Computed values

[DFT (r2SCAN)] ThIr2Be2 (space group I4/mmm): lowest principal value of ρe-ph at 300 K from the r2SCAN functional = 10.84 micro-ohm cm, resistivity anisotropy ρ_max/ρ_min (r2SCAN) = 2.15, electrical resistivity due to phonon scattering at 77 K, calculated with Ziman's formula and the r2SCAN functional = 3.04 micro-ohm cm, temperature coefficient of the phonon-limited resistivity at 300 K in r2SCAN = 0.373 % per K, Drude relaxation time at 300 K (r2SCAN) = 14.8 fs, ħω_p (r²SCAN) = 4.43 eV
[DFT (r2SCAN)] Ge1 Hf2 Si1 Te2 (space group P-4m2): lowest principal value of ρe-ph at 300 K from the r2SCAN functional = 11.32 micro-ohm cm, resistivity anisotropy ρ_max/ρ_min (r2SCAN) = 18.00, electrical resistivity due to phonon scattering at 77 K, calculated with Ziman's formula and the r2SCAN functional = 2.13 micro-ohm cm, temperature coefficient of the phonon-limited resistivity at 300 K in r2SCAN = 0.38 % per K, Drude relaxation time at 300 K (r2SCAN) = 22.6 fs, ħω_p (r²SCAN) = 3.62 eV
[DFT (r2SCAN)] D03 YMg3 (space group Fm-3m): lowest principal value of ρe-ph at 300 K from the r2SCAN functional = 13.65 micro-ohm cm, resistivity anisotropy ρ_max/ρ_min (r2SCAN) = 1, electrical resistivity due to phonon scattering at 77 K, calculated with Ziman's formula and the r2SCAN functional = 2.29 micro-ohm cm, temperature coefficient of the phonon-limited resistivity at 300 K in r2SCAN = 0.36 % per K, Drude relaxation time at 300 K (r2SCAN) = 16.3 fs, ħω_p (r²SCAN) = 4.69 eV
[DFT (r2SCAN)] blue gold (AuIn2): lowest principal value of ρe-ph at 300 K from the r2SCAN functional = 7.82 micro-ohm cm, resistivity anisotropy ρ_max/ρ_min (r2SCAN) = 1, electrical resistivity due to phonon scattering at 77 K, calculated with Ziman's formula and the r2SCAN functional = 1.68 micro-ohm cm, temperature coefficient of the phonon-limited resistivity at 300 K in r2SCAN = 0.34 % per K, Drude relaxation time at 300 K (r2SCAN) = 11.0 fs, ħω_p (r²SCAN) = 7.55 eV
[DFT (r2SCAN)] Ge3 La1 Ni1 (space group I4mm): lowest principal value of ρe-ph at 300 K from the r2SCAN functional = 11.24 micro-ohm cm, resistivity anisotropy ρ_max/ρ_min (r2SCAN) = 3.55, electron-phonon resistivity at 77 K in the Ziman approximation = 2.44 micro-ohm cm, temperature coefficient of the phonon-limited resistivity at 300 K in r2SCAN = 0.358 % per K, Drude relaxation time at 300 K (r2SCAN) = 15.7 fs, ħω_p (r²SCAN) = 4.59 eV
[DFT (r2SCAN)] C1 Tl1 Zr2 (space group P63/mmc): lowest principal value of ρe-ph at 300 K from the r2SCAN functional = 10.90 micro-ohm cm
[DFT (r2SCAN)] Au1 Cs1 Si1 (space group Immm): lowest principal value of ρe-ph at 300 K from the r2SCAN functional = 18.94 micro-ohm cm
[DFT (r2SCAN)] B2 PdCu (space group Pm-3m): lowest principal value of ρe-ph at 300 K from the r2SCAN functional = 3.71 micro-ohm cm
[DFT (r2SCAN)] Ca1 Mg2 (space group Fd-3m): lowest principal value of ρe-ph at 300 K from the r2SCAN functional = 9.31 micro-ohm cm, resistivity anisotropy ρ_max/ρ_min (r2SCAN) = 1, electron-phonon resistivity at 77 K in the Ziman approximation = 1.30 micro-ohm cm, temperature coefficient of the phonon-limited resistivity at 300 K in r2SCAN = 0.37 % per K, Drude relaxation time at 300 K (r2SCAN) = 18.8 fs, ħω_p (r²SCAN) = 5.28 eV
[DFT (r2SCAN)] LiPtGaAl (space group F-43m): lowest principal value of ρe-ph at 300 K from the r2SCAN functional = 8.23 micro-ohm cm, resistivity anisotropy ρ_max/ρ_min (r2SCAN) = 1, electrical resistivity due to phonon scattering at 77 K, calculated with Ziman's formula and the r2SCAN functional = 1.35 micro-ohm cm, temperature coefficient of the phonon-limited resistivity at 300 K in r2SCAN = 0.37 % per K, Drude relaxation time at 300 K (r2SCAN) = 10.9 fs, ħω_p (r²SCAN) = 7.37 eV
[DFT (r2SCAN)] Zr2InC MAX phase: lowest principal value of ρe-ph at 300 K from the r2SCAN functional = 11.35 micro-ohm cm, resistivity anisotropy ρ_max/ρ_min (r2SCAN) = 5.58, electrical resistivity due to phonon scattering at 77 K, calculated with Ziman's formula and the r2SCAN functional = 2.12 micro-ohm cm, temperature coefficient of the phonon-limited resistivity at 300 K in r2SCAN = 0.392 % per K, Drude relaxation time at 300 K (r2SCAN) = 21.3 fs, ħω_p (r²SCAN) = 3.84 eV
[DFT (r2SCAN)] As1 H1 La1 Ni1 (space group P4/nmm): lowest principal value of ρe-ph at 300 K from the r2SCAN functional = 100.45 micro-ohm cm
[DFT (r2SCAN)] LaIrAs (space group I41md): lowest principal value of ρe-ph at 300 K from the r2SCAN functional = 109.45 micro-ohm cm
[DFT (r2SCAN)] Au4 Ba1 K1 (space group P6/mmm): lowest principal value of ρe-ph at 300 K from the r2SCAN functional = 14.81 micro-ohm cm, resistivity anisotropy ρ_max/ρ_min (r2SCAN) = 3.73, electrical resistivity due to phonon scattering at 77 K, calculated with Ziman's formula and the r2SCAN functional = 4.50 micro-ohm cm, temperature coefficient of the phonon-limited resistivity at 300 K in r2SCAN = 0.34 % per K, τ_Drude(300 K) = 14.6 fs, ħω_p (r²SCAN) = 4.14 eV
[DFT (r2SCAN)] H2 Li1 Pt1 (space group P4/mmm): lowest principal value of ρe-ph at 300 K from the r2SCAN functional = 3.16 micro-ohm cm
[DFT (r2SCAN)] Lu2 Pt1 Zn1 (space group Fm-3m): lowest principal value of ρe-ph at 300 K from the r2SCAN functional = 20.92 micro-ohm cm, resistivity anisotropy ρ_max/ρ_min (r2SCAN) = 1, electrical resistivity due to phonon scattering at 77 K, calculated with Ziman's formula and the r2SCAN functional = 4.56 micro-ohm cm, temperature coefficient of the phonon-limited resistivity at 300 K in r2SCAN = 0.34 % per K, Drude relaxation time at 300 K (r2SCAN) = 9.8 fs, ħω_p (r²SCAN) = 4.89 eV
[DFT (r2SCAN)] As1 Be1 Ni1 (space group F-43m): lowest principal value of ρe-ph at 300 K from the r2SCAN functional = 18.20 micro-ohm cm, resistivity anisotropy ρ_max/ρ_min (r2SCAN) = 1, electron-phonon resistivity at 77 K in the Ziman approximation = 2.75 micro-ohm cm, temperature coefficient of the phonon-limited resistivity at 300 K in r2SCAN = 0.38 % per K, Drude relaxation time at 300 K (r2SCAN) = 5.4 fs, ħω_p (r²SCAN) = 7.09 eV
[DFT (r2SCAN)] Cd1 In1 Ni3 S2 (space group R-3m): lowest principal value of ρe-ph at 300 K from the r2SCAN functional = 11.66 micro-ohm cm, resistivity anisotropy ρ_max/ρ_min (r2SCAN) = 2.99, electrical resistivity due to phonon scattering at 77 K, calculated with Ziman's formula and the r2SCAN functional = 2.31 micro-ohm cm, temperature coefficient of the phonon-limited resistivity at 300 K in r2SCAN = 0.375 % per K, τ_Drude(300 K) = 22.3 fs, ħω_p (r²SCAN) = 3.83 eV
[DFT (r2SCAN)] Al1 Be1 Ir1 Li1 (space group F-43m): lowest principal value of ρe-ph at 300 K from the r2SCAN functional = 9.49 micro-ohm cm, resistivity anisotropy ρ_max/ρ_min (r2SCAN) = 1, electrical resistivity due to phonon scattering at 77 K, calculated with Ziman's formula and the r2SCAN functional = 1.32 micro-ohm cm, temperature coefficient of the phonon-limited resistivity at 300 K in r2SCAN = 0.39 % per K, Drude relaxation time at 300 K (r2SCAN) = 8.6 fs, ħω_p (r²SCAN) = 7.74 eV
[DFT (r2SCAN)] AuPbBi (space group P4/nmm): lowest principal value of ρe-ph at 300 K from the r2SCAN functional = 20.54 micro-ohm cm, resistivity anisotropy ρ_max/ρ_min (r2SCAN) = 1.3, electrical resistivity due to phonon scattering at 77 K, calculated with Ziman's formula and the r2SCAN functional = 5.29 micro-ohm cm, temperature coefficient of the phonon-limited resistivity at 300 K in r2SCAN = 0.337 % per K, Drude relaxation time at 300 K (r2SCAN) = 6.0 fs, ħω_p (r²SCAN) = 6.07 eV
[DFT (r2SCAN)] NaCl-type LaTe: lowest principal value of ρe-ph at 300 K from the r2SCAN functional = 29.60 micro-ohm cm
[DFT (r2SCAN)] WRh3 (space group P63/mmc): lowest principal value of ρe-ph at 300 K from the r2SCAN functional = 18.99 micro-ohm cm, resistivity anisotropy ρ_max/ρ_min (r2SCAN) = 1.22, electrical resistivity due to phonon scattering at 77 K, calculated with Ziman's formula and the r2SCAN functional = 2.75 micro-ohm cm, temperature coefficient of the phonon-limited resistivity at 300 K in r2SCAN = 0.372 % per K, Drude relaxation time at 300 K (r2SCAN) = 11.1 fs, ħω_p (r²SCAN) = 4.53 eV
[DFT (r2SCAN)] Li2ZnAl (space group F-43m): lowest principal value of ρe-ph at 300 K from the r2SCAN functional = 6.16 micro-ohm cm, resistivity anisotropy ρ_max/ρ_min (r2SCAN) = 1, electrical resistivity due to phonon scattering at 77 K, calculated with Ziman's formula and the r2SCAN functional = 0.66 micro-ohm cm, temperature coefficient of the phonon-limited resistivity at 300 K in r2SCAN = 0.40 % per K, Drude relaxation time at 300 K (r2SCAN) = 15.2 fs, ħω_p (r²SCAN) = 7.23 eV
[DFT (r2SCAN)] Ba1 Rh1 (space group Cmcm): lowest principal value of ρe-ph at 300 K from the r2SCAN functional = 13.49 micro-ohm cm